Crystal; Space group; System; Functional; Remark; Result
Al(N(CH3)2)2(dmap) adsorbed on Al-terminated Ni2Al3(10-11); -; dmap: 1-dimethylamino-2-propoxide; detailed balance with unit sticking on rev-vdW-DF2; this method missed its lab check on binding energies; "log10 k_des(200 °C) in s⁻¹ -11.0; log10 k_des(300 °C) in s⁻¹ -5.5; log10 k_des(400 °C) in s⁻¹ -1.7"
bare NiSi(010), in the setting Pnma, whose b is the shortest axis; -; Ti atom (bonded to 4 I, and to 3 Si and 4 Ni of the surface) of intact adsorbed TiI4, coverage 0.89 per nm²; RPBE ΔSCF on r²SCAN+rVV10 geometries; "its lab check passed, but had no case like this; the thin slab distorts; the surface is metastable, as it has a lower form; partly dissociated, with a bond stretched by over 18%; its calibration, in a metal, may not carry over; at best metastable, as a reacted form is lower; less sure for a transition metal in a compound"; Ti 2p3/2 core-level binding energy (CLBE, Fermi-level reference, aligned to one measured peak) 454.46 eV
NNb; Fm-3m; constant hydrostatic P = 8 GPa, tension ∥ [111], other σ_ij relaxed, σ and ε referenced to the state under P alone; DFT-PBEsol; in r2SCAN the structure is unstable, or nearly so, even before it's strained; "true stress in tension at 42.5% strain 105.6 GPa; true stress in tension at 45% strain 108.6 GPa; true stress in tension at 47.5% strain 110.6 GPa; true stress in tension at 50% strain 111.8 GPa; true stress in tension at 52.5% strain 112.3 GPa; true stress in tension at 55% strain 112.0 GPa"
interstitial Sn in amorphous Ni60Nb40; -; initial guess: largest voids, structure relaxed, mean across sites; DFT-r2SCAN; a learned potential made the glass; "q_Bader(Sn) at the energy minimum -0.19 e; volume assigned to tin at rest by Bader partitioning of the charge density 18.0 Å³; magnetic moment of Sn at its equilibrium site 0 μB; first-neighbour distance of the Sn atom at its local energy minimum 2.49 Å"
bixbyite-phase In2O3(111) after hydroxylation, with 3.4 OH/nm² in bridging positions; -; "N atom (in C8H25HfN4; bonded to 2 C and Hf; one of 2 alike) of reacted Hf(NMe2)4 (turned into C8H25HfN4 (with H from the slab, on In and O)), adsorbate coverage of 0.56 per nm²"; r²SCAN ΔSCF on r²SCAN+rVV10 geometries; "its lab check passed, but had no case like this; other products may be lower"; BE(N 1s) relative to E_vac of the surface prior to adsorption (single-line experimental calibration) 401.68 eV
polar orthorhombic HfO2; Pca21; substitutional Si impurity at the Hf site adjacent to a substitutional Ta impurity at the Hf site, charge -2, spin 1/2, about C1 symmetry, nucleus: Si with 3 O at 1.75 to 1.83 Å, part of the defect, 3.6 Å from the atom with the most spin; DFT-HSE06; "the electron may be partly the host's own; the isotropic part lacks core polarization"; "²⁹Si HFC A_xx (principal value of smallest magnitude) 3.49 MHz; ²⁹Si hyperfine parameter A_2 (principal values ordered by magnitude) 4.11 MHz; ²⁹Si principal hyperfine coupling constant of largest magnitude 4.62 MHz"
θ-CuAl2 symmetric tilt grain boundary (112)[1-10] with substitutional Sn on Al sites; -; 1.21 solute atoms/nm²; DFT-PBEsol; "not checked against measurements; may include another fault beside the boundary; a lower structure may exist"; segregation energy relative to the equivalent site in bulk CuAl2 (negative if bound), most stable site -0.22 eV
amorphous InGaZnO4 with a low mass density of 5.24 g cm⁻³; -; O atom (neighbours Ga at 1.91 Å (which has 5 O), In at 2.03 Å (5 O), In at 2.15 Å (7 O), In at 2.51 Å (6 O)), no defects, quench #2, broadening = 1 eV, energy calibrated to expt. ZnO peak; r²SCAN with a full core hole; "not checked against measurements; a learned potential made the glass"; "O K-edge σ_abs at peak 1 of 4 1.19 Mb; O K-edge absorption cross section at the 2nd of 4 peaks 0.69 Mb; absolute height of the 3rd of 4 oxygen K-edge absorption peaks 0.70 Mb; σ_abs at the 4th of 4 O K-edge maxima 0.43 Mb"
hydroxylated α-cristobalite SiO2(101) (single silanols, 4.9 OH/nm²); -; "band of the bend of OH bonded to Si (mixed with the Si-O stretch of OH bonded to Si; motion of the slab's own bonds; the higher in wavenumber of 2 such; 2 modes per cell) at the reacting site after the step O-SiMe3* + AlCl3 → O-AlCl2* + SiMe3Cl (earlier: SiMe3(NMe2) binds at O-H and loses NMe2 as HNMe2), cell covering 1.6 square nanometres"; rev-vdW-DF2; "not checked against measurements; the product may have lower forms"; surface-normal component of the infrared intensity per cell 6.4 km/mol
β-F3Y; -; substitutional C impurity at the Y site; DFT-HSE06; -; "nearest-neighbour C–F distance, charge state +1 1.27 Å; carbon displacement from the lattice site in the +1 charge state 1.03 Å; nearest-neighbour C–F distance, charge state -1 1.23 Å; carbon displacement from the lattice site in the -1 charge state 1.34 Å; nearest-neighbour C–F distance, charge state -2 1.30 Å; carbon displacement from the lattice site in the -2 charge state 1.82 Å"
V2AlC; P63/mmc; Ga on C's site; DFT-r2SCAN; -; "μ(Ga) 0 μB; V_rel 15.2 Å³; minimum Ga-V distance 2.25 Å; minimum Ga-C distance 2.91 Å"
N(CH3)2-precovered Mo(110) (4.5 N(CH3)2 per nm²) with adsorbed HCOO; -; 1.12 nm² of surface per periodic cell; rev-vdW-DF2; "the layer rearranges into a higher form than its reference, and a lower one may exist; an adsorbed state may be short-lived"; "net charge of the adsorbed species by Bader analysis -1.48 e; adsorbate-induced work function change 0.05 eV; highest harmonic wavenumber of the adsorbate 2931 1/cm"
interstitial F in amorphous In-Ga-Zn-O with an In:Ga:Zn atomic ratio of 2:3:1; -; site where it relaxes to a fluoride ion in charge state -1, F coordinated to two In atoms at 2.12 and 2.17 Å, E_F at the CBM, relative to ½F2; HSE06 (relaxed in HSE06); "a learned potential made the glass; not checked against measurements; one site in one model; includes a lasting rearrangement of the glass; the glass itself moved as HSE06 relaxed it"; energy required to form the defect in charge state -1 -2.73 eV
adsorbate-free Ru(0001); -; reaction Ru(EtCp)2 → Ru(EtCp)* + EtCp* (dissociative adsorption), cell cross-section 1.01 nm² parallel to the surface; r²SCAN+rVV10; -; ΔE_ZPE of the product state, referenced to the separated reactants -0.12 eV
α-Al2O3; R-3c; substitutional Y impurity at the Al site adjacent to a substitutional Y impurity at the Al site, charge +2, spin 1, about C1 symmetry, nucleus: O with 4 Al at 1.88 to 2.02 Å, 2.46 Å from the atom with the most spin; PBEsol on HSE06 geometries; -; "isotropic part of the ¹⁷O hyperfine tensor -4.35 MHz; ¹⁷O dipolar hyperfine coupling T (A∥ = a_iso + 2T) -10.8 MHz; ¹⁷O quadrupole coupling constant -0.88 MHz; Voronoi spin population of the atom 0.135 electrons"
wurtzite GaN; P63mc; substitutional As impurity at the N site adjacent to Be in an interstitial position, charge +2, Cs symmetry, local vibrational mode: the 6th highest of 7, in a phonon gap; DFT-r2SCAN; -; vibration angle of the defect's Be atom with respect to the c-axis 41 °
a-In-Zn-O (cation ratio In:Zn = 1:5); -; O atom (bonded to 4 Zn at 1.97 to 1.99 Å), sample 3, generated by quenching, no defect introduced; HSE06 on r²SCAN geometries; "such values missed their lab check; a learned potential made the glass"; oxygen-17 quadrupolar coupling C_Q 1.14 MHz
Ge; Fd-3m; (111) cleavage through a layer of substitutional P on Ge sites, P areal density 1.79 nm⁻², i.e. 1 per 4 in-plane primitive cells, uncharged cell, interlayer spacing 2.46 Å at the cut; PBEsol on rescaled r²SCAN geometries; "not checked against measurements; less certain, as the guest may lift the face's reconstruction"; "change in relaxed cleavage energy per phosphorus atom (energy of segregation from the crystal to the cleaved surface, negative means embrittlement) -0.89 eV; relative change in relaxed work of separation with respect to the pure crystal -12.1 %; relaxed work of separation W_sep (both surfaces combined) 1.87 J/m^2"
H_O defect, a single H in place of O, in a-SnO2; -; site average; HISS + transition-state theory with r²SCAN prefactors; "a learned potential made the glass; not checked against measurements; in r2SCAN it would probably ionise first at some sites; leaves out hops that are too fast for the theory, which lowers the mean"; "log10 of the hop rate (s⁻¹) for the lowest-barrier jump of metal-bound H to form a hydroxyl, charge state +1, 100 °C -0.5; log10 of the hop rate (s⁻¹) for the lowest-barrier jump of metal-bound H to form a hydroxyl, charge state +1, 250 °C 3.5; log10 of the hop rate (s⁻¹) for the lowest-barrier jump of metal-bound H to form a hydroxyl, charge state +1, 400 °C 5.7"
wurtzite AlN; P63mc; interstitial Ru, charge +2, no free-carrier scattering, 1e20 defects/cm³; r²SCAN + T-matrix and Boltzmann transport; "this method missed its lab check on dopants that give free carriers; the defect's scattering is probably a little low"; "mean phonon scattering rate at 2 THz due solely to defect-induced IFC changes 0.33 ns⁻¹; mean phonon scattering rate at 3 THz due solely to defect-induced IFC changes 1.6 ns⁻¹; mean phonon scattering rate at 4 THz due solely to defect-induced IFC changes 5.5 ns⁻¹; mean phonon scattering rate at 6 THz due solely to defect-induced IFC changes 140 ns⁻¹; mean phonon scattering rate at 8 THz due solely to defect-induced IFC changes 130 ns⁻¹; mean phonon scattering rate at 12 THz due solely to defect-induced IFC changes 190 ns⁻¹"
cubic Y2O3; Ia-3; vacancy of Y, on the Y site with 6 O neighbours at a mean 2.28 Å, net spin 1 μB at charge -2 and 0 μB at charge -3; DFT-r2SCAN; "one charge is never the lowest (negative U); such values missed their lab check"; spectral width of the emission at T = 0 K (e⁻ capture, initial q = -2) 0.55 eV
a-Ga-Zn-O (cation ratio Ga:Zn = 1:5); -; "Zn atom (bonded to 4 O; to 5 O without the defect; 3.94 Å from the defect) at an O vacancy holding one H (charge +1; as H on metal; the missing O was bonded to 2 Ga and 1 Zn; nearest metals Ga at 1.7 Å, Zn at 2.0 Å, Ga at 2.9 Å, Zn at 3.1 Å and Ga at 3.4 Å)"; DFT-r2SCAN; "such values missed their lab check; a learned potential made the glass"; "QCC C_Q for Zn-67 -23.2 MHz; EFG asymmetry parameter η 0.81"
Ta(NH3)Cp adsorbed on N-terminated ε-TaN(10-11); -; -; optB88-vdW//rev-vdW-DF2; the same calculation in rev-vdW-DF2 missed its lab check; reaction energy to form it from solid tantalum and gaseous CH4, NH3 and H2 2.89 eV
a single Bi adatom at an A step (with a square microfacet) of Re(0001); -; -; r²SCAN+rVV10; -; "first-neighbor distance to Re at the foot of the step 2.90 Å; atoms-in-molecules (Bader) charge at the step foot 0.03 e; absolute value of the Hirshfeld magnetic moment at the step's foot 0.00 μB"